We ran ωB97M-V//ωB97X-D3(BJ) on the production of OH⁻ plus TiCl₂(OH) by dissociative attachment of a free electron to vapor-phase TiCl₂(OH)₂ (remark: not checked against measurements) and found that its thermochemical threshold Eth(0 K) is 2.50 eV.
When an O atom (bonded to 2 In and 2 Zn; 3.29 Å from the defect) at interstitial H (charge +1; as a hydroxyl; nearest metals Zn at 2.6 Å, In at 2.6 Å, In at 2.6 Å, Zn at 3.0 Å and Ga at 3.0 Å) in amorphous In-Ga-Zn oxide (In:Ga:Zn = 2:1:1) is calculated with HSE06 on r2SCAN geometries (remark: such values missed their lab check; a learned potential made the glass), the NQCC C_Q for ¹⁷O is 1.82 MHz.
We ran transition-state theory on r2SCAN+rVV10 on the reaction O-[C3H9Si]* + MoO2Br2 → O-MoOBr2(O[C3H9Si])* at a full inhibitor layer of (dimethylamino)trimethylsilane (bound by SiMe3(NMe2) + H* → SiC3H9* + C2H7N; 2.7 per nm²) on amorphous Al2O3 with 7.2 OH per nm² (1.11 nm² cell, gas at 10 Pa) (remark: not checked against measurements; one patch of a glass that a learned potential made; the slab has a lower form; with estimated vibrations) and found that its log₁₀ of the Arrhenius prefactor for the surface reaction starting from the adsorbed state, in s⁻¹, at 400 °C is 13.2.
We ran DFT-PBEsol on antipolar orthorhombic (Pbca) ZrO2 with Ga on 6.25% of the cation sites and F on 3.12% of the anion sites (stress-free, one quasi-random Zr30Ga2O62F2 cell) (remark: not checked against measurements) and found that its short lattice constant of the pseudocubic cell is 5.008 Å, its intermediate axis length of the pseudocubic unit cell is 5.070 Å and its longest cell edge in the pseudocubic setting is 5.236 Å.
We ran transition-state theory with Eckart tunneling on PW6B95-D3(BJ)//ωB97X-D3(BJ) on the gas-phase oxidative addition Ru(dmbd)(CO)2 + Si2H6 → Ru(SiH3)2(dmbd)(CO)2 (dmbd: 2,3-dimethylbutadiene) (remark: the same calculation in ωB97M-V missed its lab check on rates; overstated, as the saddle lies below the reactants; may be far slower at low pressure; another path may be far faster) and found that its base-10 logarithm of the limiting high-pressure rate constant k∞ in cm³ molecule⁻¹ s⁻¹ at 100 °C is -12.0, its base-10 logarithm of the limiting high-pressure rate constant k∞ in cm³ molecule⁻¹ s⁻¹ at 200 °C is -12.7, its base-10 logarithm of the limiting high-pressure rate constant k∞ in cm³ molecule⁻¹ s⁻¹ at 300 °C is -13.2 and its base-10 logarithm of the limiting high-pressure rate constant k∞ in cm³ molecule⁻¹ s⁻¹ at 400 °C is -13.4.
We ran HSE06-D3//r2SCAN+rVV10 on PhSH adsorbed on amorphous SiO2 with 2.1 OSiMe3 and 2.1 OH per nm² (0.69 intact molecules per nm²) (remark: not checked against measurements; one small patch, and a learned potential made the glass) and found that its adsorption energy (negative if bound) is -0.73 eV.
We ran vdW-DF2 on SiH3(NMe2) adsorbed on bare cubic TaN(100), distorted (coverage 0.65 per nm², intact) (remark: the thin slab distorts; the surface is metastable, as it has a lower form) and found that its shortest bond length between an Si atom of the adsorbate and an N atom of the surface is 1.77 Å.
When bond scission in adsorbed NHNH to give 2 NH* on the Hf/N-terminated surface of HfN(100) is calculated with harmonic transition-state theory on RPBE//rev-vdW-DF2 (remark: the program warned about an electronic state), the log10 k_fwd (s⁻¹) at 200 °C is 0.8, the log10 k_fwd (s⁻¹) at 300 °C is 3.0, the log10 k_fwd (s⁻¹) at 400 °C is 4.5, the log10 kb (s⁻¹ per site, unit coverages) at 300 °C is -6.0 and the log10 of the reaction probability per incident gas molecule at 300 °C is 0.0.
When the formation of the ZrH⁺/F⁻ ion pair in electron collisions with free ZrHF molecules is calculated with PBE0-D3(BJ)//ωB97X-D3(BJ) (remark: not checked against measurements), the thermochemical threshold Eth(0 K) is 10.03 eV.
We ran DFT-r2SCAN on w-ZnO:Mg with Mg at 66.7% of cation sites ((0001)-oriented film at -1% biaxial strain, single Mg₃₂Zn₁₆O₄₈ special quasirandom structure) (remark: not checked against measurements) and found that its low-frequency dielectric constant for E ⊥ c, clamped cell is 6.14 and its ε33^S (static) is 7.11.
We ran DFT-HSE06 on a hole-induced peroxide defect (self-trapped holes, net charge +2) in amorphous In-Ga-Zn oxide of atomic ratio In:Ga:Zn = 10:1:1 (on atoms within a few Å of an O site at the top of the valence band, originally bonded to Ga at 1.90 Å, Zn at 2.07 Å, In at 2.20 Å, In at 2.27 Å) (remark: a learned potential made the glass; not checked against measurements, and a related check on crystals missed; one site in one model) and found that its (+2/0) transition level below the conduction band is 0.93 eV and its (+2/0) transition level above the valence band is 1.01 eV.
We ran DFT-HSE06 on Cr-doped tetragonal (P42/nmc) HfO₂ with Cr on 18.8% of cation sites and compensating vacancies on 4.69% of O sites (no applied stress, one SQS realization with cell contents Hf₂₆Cr₆O₆₁) (remark: not checked against measurements; the tetragonal cell is distorted, and is tetragonal only on average) and found that its ε∞ (mean) is 4.48.
We ran HSE06 on r2SCAN geometries on an O atom (bonded to 2 Ga and 1 Zn; 3.91 Å from the defect) at an O vacancy holding one H (charge -1; as H on metal; the missing O was bonded to 1 Ga and 3 Zn; nearest metals Ga at 1.6 Å, Zn at 1.6 Å, Ga at 2.0 Å, Ga at 3.2 Å and Ga at 3.3 Å) in In-Ga-Zn oxide (amorphous, 1:3:2 metal atomic ratio) (remark: such values missed their lab check; a learned potential made the glass; it may ionize in a larger cell; metals trap two of the electrons, and in HSE06 such forms are almost never as stable as charge +1) and found that its NQCC C_Q for ¹⁷O is 6.12 MHz.
When a single MoSe₂ sheet on a polar monolayer Ga₂Se₃ substrate of the α-In₂Se₃ structure type (2×2 on √3×√3 cells, rotated by 30°, the polar layer strained to fit, as the polar layer's dipole switches from away from MoSe2 to toward it) is calculated with HSE06 on r2SCAN+rVV10 geometries (remark: not checked against measurements), the variation of the valence band offset (VBO), taken as the edge of MoSe₂ minus that of the polar layer is -1.242 eV, the Δ[E_CBM(MoSe₂) − E_CBM(polar layer)] is -1.257 eV and the change in the interlayer electrostatic potential offset (mean over MoSe₂ atoms minus mean over polar-layer atoms) is 1.231 V.
When NH₂ on H-terminated diamond(100)-(2×1), one H per dimer atom (0.99 intact molecules per nm²) is calculated with r2SCAN+rVV10 (remark: not checked against measurements), the adsorption energy (negative if bound) is -0.16 eV.
We ran r2SCAN-D4//PBE0-D3(BJ) on the gas-phase reaction In(NEt2)3 → In(NHEt)(NEt2)2 + C2H4 (remark: not checked against measurements) and found that its one-step activation enthalpy at 298 K is 233.6 kJ mol⁻¹.
When cyclo[CCCH₂CH₂CCCH₂CH₂](ads) + O(ads) → cyclo[CCCH₂CH₂CCCH₂CH](ads) + OH(ads) on Ir(211) is calculated with RPBE//rev-vdW-DF2 (remark: not checked against measurements), the ΔrE for separately adsorbed species is -0.11 eV.
We ran DFT-r2SCAN on a-HfO₂/a-In₃GaZn₂O₈ interface with a nearby oxygen vacancy (2.8 Å into the amorphous In3GaZn2O8 from interface 2, total charge 0, reaction: the O vacancy + H2 → 2 H on its cations) (remark: one path at one site in one model; only H's modes are counted; not checked against measurements) and found that its change in forward barrier height due to zero-point energy, for hydrogen is -0.126 eV, its ZPE correction to Ea,fwd with D in place of H is -0.089 eV, its zero-point shift of the backward barrier, protium is -0.054 eV, its zero-point energy correction to the reverse barrier for deuterium is -0.038 eV, its reaction ZPE change, products minus reactants, with ¹H is -0.071 eV and its ΔZPE of reaction for D is -0.051 eV.
When the gas-phase reaction In(NEt2)3 → In(NEt2)2 + NEt2 is calculated with a collision-limit estimate on CCSD(T)//PBE0-D3(BJ) (remark: not checked against measurements), the upper bound on log10(k∞/s⁻¹) at 200 °C is -5.5, the upper bound on log10(k∞/s⁻¹) at 300 °C is -0.9 and the upper bound on log10(k∞/s⁻¹) at 400 °C is 2.4.
When HfMoSi (Pnma) (lattice parameters b < a < c) is calculated with DFT-r2SCAN, the cell parameter a is 6.927 Å, the cell length b is 3.486 Å and the lattice parameter c is 8.173 Å.
We ran a collision-limit estimate on ωB97M(2)//PBE0-D3(BJ) on the gas-phase reaction BH2(OEt) → BH2 + OEt (remark: not checked against measurements) and found that its upper bound on log10(k∞/s⁻¹) at 200 °C is -46.1, its upper bound on log10(k∞/s⁻¹) at 300 °C is -34.7 and its upper bound on log10(k∞/s⁻¹) at 400 °C is -26.7.
When the gas-phase dissociation SiCpMe2⁺ → SiCpMe + CH3⁺ is calculated with ωB97M-V//ωB97X-D3(BJ) (remark: not checked against measurements), the dissociation energy at 0 K is 6.39 eV.
When SiMe3(NEt2) adsorbed on W(110), with half a layer of O in threefold hollows (2×1) (coverage 0.88 per nm², intact) is calculated with rev-vdW-DF2 (remark: not checked against measurements), the adsorption energy (negative if bound) is -0.82 eV.
We ran r2SCAN+rVV10 on pseudomorphic Cu on monolayer h-BN (3-ML overlayer) and found that its Φ is 4.96 eV, its minimum first-layer–substrate N distance is 3.15 Å, its Bader partial charge per atom in the first layer is -0.02 e, its absolute value of the Hirshfeld-projected spin moment per atom, top layer is 0.00 Bohr magnetons and its d-band center of the top layer relative to the Fermi level is -2.63 eV.
We ran DFT-r2SCAN on a Ga atom (bonded to 4 O; 3.61 Å from the defect) at interstitial H (charge -1; as H on metal; nearest metals In at 1.7 Å, Zn at 2.5 Å, Ga at 2.7 Å, Ga at 2.7 Å and Ga at 3.6 Å) in a-InGaZnO₄ cooled at a rate of 3 × 10¹² K/s (remark: such values missed their lab check; a learned potential made the glass; usually not the lowest form at this charge; includes a lasting rearrangement of the glass) and found that its nuclear quadrupole coupling constant C_Q of ⁷¹Ga is 18.2 MHz and its ηQ is 0.18.
When Pt2CuIn (P4/mmm) ((111) top surface, current along [10-1], single crystal with fully diffuse surfaces) is calculated with r2SCAN + a Boltzmann size-effect model (remark: not checked against measurements; its bulk resistivity comes from a calculation that missed its lab check), the 295 K resistivity of a 5 nm-thick film is 21.2 μΩ cm, the 295 K resistivity of a 10 nm-thick film is 14.6 μΩ cm and the 295 K resistivity of a 20 nm-thick film is 11.0 μΩ cm.
We ran ωB97X-D3(BJ) on gaseous Zn(NH2)⁻ (singlet, anion of: amidozinc) and found that its ZPE is 0.604 eV.
When HI on Al-terminated theta-phase CuAl₂(001) with a preadsorbed fluorine density of 10.9 × 10¹⁴ atoms/cm² (slab cell with a surface area of 1.46 nm²) is calculated with optB88-vdW//rev-vdW-DF2 (remark: the same calculation in rev-vdW-DF2 missed its lab check on clean surfaces; the surface itself rearranges; the layer rearranges into a lower form than its reference; the search may have missed a lower arrangement of the layer; may include a further rebuilding of the surface), the adsorption energy E_ads (negative = bound) is -0.01 eV.
We ran r2SCAN+rVV10//rev-vdW-DF2 on CH₃CH(CH₃)NCCH₂_ads → CH₃C(CH₃)NCCH₂_ads + H_ads on silicon-terminated CoSi₂(111) (remark: not checked against measurements) and found that its ΔrE for separately adsorbed species is 0.55 eV.
We ran DFT-HSE06 on Zn on Si's site next to interstitial O in diamond cubic Si (Fd-3m) (charge -1, spin 1/2, about Cs symmetry, nucleus: Si with 1 O at 1.63 Å, 2 Si at 2.32 Å and 1 Zn at 2.48 Å, with the most spin) (remark: the isotropic part lacks core polarization) and found that its isotropic HFCC of ²⁹Si is -257 MHz and its ²⁹Si anisotropic hyperfine parameter b (with A∥ = a + 2b) is -36.4 MHz.
When the gas-phase dissociation HfCp(OH)2⁻ → HfCp(OH) + OH⁻ is calculated with ωB97M-V//ωB97X-D3(BJ) (remark: not checked against measurements; spin-contaminated), the dissociation energy at 0 K is 3.79 eV.
When gaseous ZrF3⁺ (singlet, cation of: zirconium trifluoride) is calculated with ωB97X-D3(BJ), the harmonic wave number ν̃ of vibration 1 of 6 in order of increasing energy is 132 cm⁻¹, the harmonic wave number ν̃ of vibration 2 of 6 in order of increasing energy is 177 cm⁻¹, the harmonic wave number ν̃ of vibration 3 of 6 in order of increasing energy is 184 cm⁻¹, the harmonic wave number ν̃ of vibration 4 of 6 in order of increasing energy is 763 cm⁻¹, the harmonic wave number ν̃ of vibration 5 of 6 in order of increasing energy is 766 cm⁻¹ and the harmonic wave number ν̃ of vibration 6 of 6 in order of increasing energy is 767 cm⁻¹.